HSE06 predicts that the point defect $\mathrm{La_{Y}}$ in Y$_{2}$AgNi$_{3}$Ge$_{4}$ (No. 21) (1 in every 6 substituted) has a substitution energy of -0.01 eV.

LDA predicts that Y$_{4}$GeBiSe$_{2}$ (No. 10) has a density of states within about 0.4 eV of the Fermi level of 0.285 states/eV per atom.

rVV10 gives CdMn$_{2}$Br$_{6}$ (No. 162) an energy of formation of -1.04 eV/atom.

MEAM (force field) gives the Zr$_{8}$Cu(001) surface (No. 139) (slab thickness = 4.2 Å) a surface energy of 2.31 J/m2.

r²SCAN+D3(BJ) gives the neutral point defect $\mathrm{Al_{In}}$ (site 3 of 4) in In$_{5}$Al$_{3}$As$_{8}$ (No. 16) (32-atom host supercell, chemical potentials taken from the elemental phases) a defect formation energy of -0.48 eV.

PET-OMat-S (machine-learned potential) gives MgCdZn$_{4}$P$_{4}$ (No. 12) a bulk modulus of 67 GPa.

PET-OMat-S (machine-learned potential) gives HfNi$_{6}$Ge$_{6}$ (No. 191) an elastic constant C44 of 54.95 GPa, a Poisson's ratio (Hill average) of 0.324, a longitudinal speed of sound in a polycrystal of 4.940 km/s, a transverse speed of sound in a polycrystal of 2.522 km/s and an elastic Debye temperature of 352.7 K.

r²SCAN predicts that the ZrNb$_{2}$Mo(110) surface (No. 123) (slab thickness = 4.6 Å) has a work function of 4.27 eV.

GGA-PBEsol predicts that the neutral point defect $\mathrm{Vac_{Fe}}$ in Ta$_{3}$W$_{2}$Fe (No. 123) (24-atom host supercell, chemical potentials taken from the elemental phases) has a defect formation energy of 2.34 eV.

rVV10 predicts that a sheet of SiTe (No. 36) (layer count 1) has a cleavage energy of 0.41 J/m2.

PBEsol+D3 gives K$_{6}$ZnCdH$_{10}$ (No. 121) a hole mass (harmonic mean over directions) of 1.633 m_e and an energy of mixing from K3ZnH5 and K3CdH5 in the I4/mcm structure of 1.849 meV/atom.

PET-OMAD-S (machine-learned potential) predicts that KCaAs (No. 129) has an elastic constant C44 of 6.70 GPa, a Poisson's ratio (Hill average) of 0.291, a longitudinal speed of sound in a polycrystal of 3.753 km/s, a transverse speed of sound in a polycrystal of 2.037 km/s and an elastic Debye temperature of 211.9 K.

GGA-PBEsol gives La2CoPtO6 (P21/c) (remark: without LO-TO splitting) a top optical phonon of 556 cm-1.

GGA-PBEsol predicts that HgAlGa$_{3}$Sb$_{4}$Te (No. 6) has a volume of 29.9 Å³/atom.

GGA-PBEsol predicts that SrReO3 (C2/m) (remark: without LO-TO splitting) has a top optical phonon of 809 cm-1.

LDA gives the point defect $\mathrm{H_{O}}$ in AgNCO (No. 11) (1 in every 8 substituted) (remark: doubtful: it includes the strain energy of another functional's geometry) a substitution energy of 1.43 eV.